First-principles data

1. Ca6ZnGa (space group I4/mmm), neutral Zn vacancy, 32-atom cell, from the pure elements: HSE (remark: doubtful: it includes the strain energy of another functional's geometry) E_form 0.73 eV
2. Mg3Ir2RhSn3 (space group P-62m), neutral Rh-on-Ir antisite, 27-atom cell, from the pure elements: optB88-vdW (remark: doubtful: it includes the strain energy of another functional's geometry) E_form -0.27 eV
3. ZrCo6Si4 (space group P-6m2), neutral point defect v_Si (9-fold site), 33-atom cell, from the pure elements: r²SCAN E_form 4.26 eV
4. Zn6CdSe3Te4 (space group R3m), neutral point defect Te_Se (site 1 of 3), 42-atom cell, from the pure elements: GGA-PBEsol (remark: doubtful: it relaxed to a cell whose proportions differ from the given one's by over 8%) E_form 0.41 eV
5. ordered Zr0.5Ti1.5CSe (space group P3m1), neutral point defect v_Ti (site 2 of 3), 32-atom cell, from the pure elements: MACE-MPA-0 (machine-learned potential) E_form 3.57 eV
6. MgY2S3 (space group P-3m1), neutral Y interstitial, 24-atom cell, from the pure elements: SevenNet-l3i5 (machine-learned potential) E_form 3.88 eV
7. RhLa2Si3 (space group P6/mmm), neutral point defect Si_i, 24-atom cell, from the pure elements: GGA-PBEsol E_form 1.34 eV
8. SrPd2Bi (space group R-3m), neutral Pd interstitial, 32-atom cell, from the pure elements: HSE (remark: doubtful: it includes the strain energy of another functional's geometry) E_form -0.18 eV
9. ordered MoS0.5Te1.5 (space group P3m1), neutral point defect v_Mo (site 4 of 4), 36-atom cell, from the pure elements: rVV10 E_form 2.77 eV
10. PbCl2-type CaF2, neutral point defect H_i, 24-atom cell, Ca-rich: DFT-LDA (remark: doubtful: it includes the strain energy of another functional's geometry) E_form 2.99 eV
11. W3MoSe7Te (space group Pm), neutral W vacancy (site 3 of 3), 24-atom cell, from the pure elements: r2SCAN+D3(BJ) E_form 4.68 eV
12. AlZnCu6 (space group P-6m2), neutral point defect Zn_Cu (site 2 of 2), 24-atom cell, from the pure elements: BEEF-vdW (remark: doubtful: it includes the strain energy of another functional's geometry) E_form 0.20 eV
13. LuCsTe2 (space group R-3m), neutral point defect Te_i, 28-atom cell, from the pure elements: HSE (remark: doubtful: it includes the strain energy of another functional's geometry) E_form 1.63 eV
14. PdPt (space group P-6m2), neutral point defect Pd_Pt, 36-atom cell, Pt-rich: PET-OMAD-S (machine-learned potential) E_form 0.03 eV
15. Sn8Cu7Au (space group P-3m1), neutral point defect v_Sn (site 2 of 4), 48-atom cell, from the pure elements: r2SCAN+D3(BJ)-ATM+SOC (remark: doubtful: it includes the strain energy of another functional's geometry) E_form 1.73 eV
16. HgKC2N2I (space group Cmcm), neutral point defect I_Hg, 28-atom cell, from the pure elements: r²SCAN E_form 2.43 eV
17. W3TaSe5Te3 (space group Pm), neutral point defect v_Te (next to 3 W), 24-atom cell, from the pure elements: r²SCAN (remark: doubtful: it includes the strain energy of another functional's geometry) E_form 2.78 eV
18. Mg5Pt6Ni (space group Immm), neutral B interstitial, 36-atom cell, from the pure elements: DFT-LDA (remark: doubtful: it includes the strain energy of another functional's geometry) E_form -0.76 eV
19. Al3Cu2Rh (space group P-3m1), neutral point defect Al_Rh, 36-atom cell, from the pure elements: r2SCAN+D3(BJ) (remark: doubtful) E_form 3.16 eV
20. AgBa8As5 (space group I-4), neutral point defect Ag_As (site 1 of 2), 28-atom cell, from the pure elements: MACE-MPA-0 (machine-learned potential) E_form 2.12 eV
21. GaTi6Si (space group P-6m2), neutral point defect Ga_Ti (site 1 of 2), 24-atom cell, from the pure elements: r²SCAN E_form 0.00 eV
22. ordered Sn0.5Ge0.5Se0.125Te0.875 (space group P1), neutral point defect Se_Ge (site 1 of 4), 32-atom cell, from the pure elements: r²SCAN E_form 0.98 eV
23. Ba2AgCu3As4 (space group P-4m2), neutral As vacancy (site 1 of 3), 30-atom cell, from the pure elements: SOGGA (remark: doubtful: it includes the strain energy of another functional's geometry) E_form 1.19 eV
24. MoW2Ta3 (space group Cmmm), neutral point defect Ta_W (site 2 of 3), 36-atom cell, from the pure elements: N12 (remark: doubtful: it includes the strain energy of another functional's geometry) E_form 0.24 eV
25. Au3Sb2 (space group P2_1/c), neutral point defect v_Sb, 30-atom cell, Sb-rich: PET-MAD-S 1.6 (machine-learned potential) E_form 1.45 eV
26. PtAuBi6 (space group C2/m), neutral Au vacancy, 32-atom cell, from the pure elements: r2SCAN+SOC (remark: doubtful: it includes the strain energy of another functional's geometry) E_form 0.23 eV
27. Hg3Zn5S3Se5 (space group P3m1), neutral Se vacancy (site 5 of 5), 48-atom cell, from the pure elements: PET-OMat-S (machine-learned potential) E_form 3.37 eV
28. RbCu2Br3 (space group Cmcm), neutral Cu interstitial, 24-atom cell, from the pure elements: GGA-PBEsol E_form 2.29 eV
29. Al3Ag4 (space group R3m), neutral point defect Ag_i, 28-atom cell, Al-rich: HSE (remark: doubtful: it includes the strain energy of another functional's geometry) E_form 3.95 eV
30. Zn2CdTe3 (space group Cmc21), neutral H interstitial, 36-atom cell, from the pure elements: r²SCAN E_form 2.02 eV
31. Ga3N2As (space group P63mc), neutral Ga vacancy (next to 4 N), 48-atom cell, from the pure elements: r²SCAN (remark: doubtful) E_form 1.82 eV
32. YPdAs (space group P31m), neutral As vacancy (next to 3 Pd and 6 Y), 27-atom cell, from the pure elements: HSE (remark: doubtful: it includes the strain energy of another functional's geometry) E_form 4.61 eV